CH3C(CH)N adsorbed on the Mo (321) facet by RPBE//rev-vdW-DF2 (remark: the same calculation in rev-vdW-DF2 missed its lab check) -> formation energy (against CH4(g), NH3(g) and H2(g)) 2.47 eV
water molecule taken up intact or as two OH groups by an amorphous oxide of indium, gallium and zinc in the atomic ratio 1:1:4, at a site beside a void where it rests at charge 0 as two hydroxyls, with O bonded to Zn at 1.97 Å, Zn at 1.98 Å, Zn at 2.00 Å, and O bonded to Zn at 1.88 Å, Zn at 2.10 Å, Ga at 2.14 Å, Fermi level at the conduction band minimum, against water vapour by HSE (remark: a learned potential made the glass; not checked against measurements, and a related check on crystals missed; without dispersion; one site in one model) -> formation energy (charge 0) -1.33 eV
Rh(PF3)4 adsorbed on the Al/Rh-terminated RhAl(110) surface by RPBE//rev-vdW-DF2 (remark: the same calculation in rev-vdW-DF2 missed its lab check) -> formation energy (against Rh(s), HF(g), PH3(g) and H2(g)) -5.01 eV
Ru(cyclo[CH2CHCHCHCHCH])(CO)3 adsorbed on Ru/Si-terminated CsCl-type RuSi(110) by rev-vdW-DF2 (remark: this method missed its lab check) -> formation energy (against Ru(s), CH4(g), H2O(g) and H2(g)) 10.43 eV
RuO(Me-amd) adsorbed on Ru(10-15), Me-amd: N,N'-dimethylacetamidinate by rev-vdW-DF2 (remark: this method missed its lab check) -> formation energy (against Ru(s), CH4(g), NH3(g), H2O(g) and H2(g)) 1.92 eV
COOH adsorbed on the Co (0001) facet by r2SCAN+rVV10//rev-vdW-DF2 (remark: the same calculation in rev-vdW-DF2 missed its lab check) -> formation energy (against H2O(g), CH4(g) and H2(g)) 1.58 eV
SiHCH3 adsorbed on Si-terminated NiSi2(111) by r2SCAN+rVV10//rev-vdW-DF2 (remark: the same calculation in rev-vdW-DF2 missed its lab check) -> formation energy (against CH4(g), SiH4(g) and H2(g)) -0.19 eV
AlClI adsorbed on the Al/Sc-terminated Al3Sc(111) surface by optB88-vdW//rev-vdW-DF2 (remark: the same calculation in rev-vdW-DF2 missed its lab check) -> formation energy (against Al(s), HCl(g), HI(g) and H2(g)) -3.53 eV
substitutional fluorine impurity (F_O) in amorphous In-Ga-Zn-O of composition In:Ga:Zn = 1:1:2, former O site (originally Zn/Zn/In/Ga neighbors at 1.94/2.00/2.12/2.14 Å), E_F at CB edge, vs. 1/2 F2 and 1/2 O2 by r²SCAN (remark: a learned potential made the glass; not checked against measurements; one site in one model; includes a lasting rearrangement of the glass) -> formation energy (charge +1) -0.75 eV
(O2)_i in a-GaZnO (Ga:Zn = 1:2), E_F = E_CBM, with respect to O2(g), site bordering a void, geometry at charge 0: spin-triplet O2, both O atoms without metal bonds by r²SCAN (remark: a learned potential made the glass; not checked against measurements, and a related check on crystals missed; without dispersion; one site in one model) -> formation energy (charge 0) 0.66 eV, formation energy (charge -2) -0.05 eV
C(CH3)(SiH)CHCHCHCH ring adsorbed on the silicon-terminated (210) face of HfSi (axes ordered b < c < a) by RPBE//rev-vdW-DF2 (remark: the same calculation in rev-vdW-DF2 missed its lab check) -> formation energy (against CH4(g), SiH4(g) and H2(g)) 7.26 eV
substitutional nitrogen impurity (N_O) in amorphous In-Ga-Zn-O of composition In:Ga:Zn = 3:1:1, O site originally coordinated by Ga (1.87 Å) and three In (2.18, 2.25, 2.30 Å), E_F at the CBM, referenced to ½N2 and ½O2 by HISS (remark: a learned potential made the glass; not checked against measurements, and a related check on crystals missed; one site in one model) -> formation energy (charge +1) 6.54 eV, formation energy (charge -1) 3.75 eV
N on O's site in amorphous InGaZnO4 of low density (5.53 g/cm³), mean over sites, Fermi level at the conduction band minimum, against ½N2 and ½O2 by HSE (remark: a learned potential made the glass; not checked against measurements, and a related check on crystals missed) -> formation energy (charge +1) 5.49 eV, formation energy (charge -1) 3.77 eV
(O2)_i in a-InGaO (In:Ga = 1:2), E_F at the conduction band minimum, O2 gas reservoir, average for sites adjoining voids by HSE (remark: a learned potential made the glass; not checked against measurements, and a related check on crystals missed; without dispersion) -> formation energy (charge 0) 1.53 eV, formation energy (charge -1) 0.56 eV, formation energy (charge -2) -0.07 eV
TiF2 adsorbed on N/Ti-terminated TiN(100) by rev-vdW-DF2 (remark: this method missed its lab check) -> formation energy (against Ti(s), HF(g) and H2(g)) -3.72 eV
CH3N(CH2)CH3 adsorbed at the Al-terminated γ-TiAl(110) surface by optB88-vdW//rev-vdW-DF2 (remark: the same calculation in rev-vdW-DF2 missed its lab check) -> formation energy (against CH4(g), NH3(g) and H2(g)) 2.06 eV